Simulation summary

CeInSe2 in R-3m, #166
functional: r²SCAN+rVV10
net magnetization: 0.0 μB per atom

Ca2Rh4GaGe3 in P-4m2, #115
functional: r2SCAN
unscreened free-electron (Drude) plasma energy: 4.16 eV
smallest principal value of unscreened ħω_p: 3.32 eV
lowest plasmon frequency: 13.93 eV
−ε′/ε″ (633 nm): 0.48
solar absorptance of an opaque sample: 37 %
daylight transmittance of a 10 nm film: 32 %